Calculations on a Zn atom (bonded to 4 O at 1.96 to 2.02 Å) in a-InZnO (In:Zn = 1:2) (pristine, quenched model 3) with r2SCAN with semicore states (remark: such values missed their lab check; a learned potential made the glass; the sign means little, as η is near 1) yield an electric quadrupole interaction constant C_Q(⁶⁷Zn) of -11.6 MHz.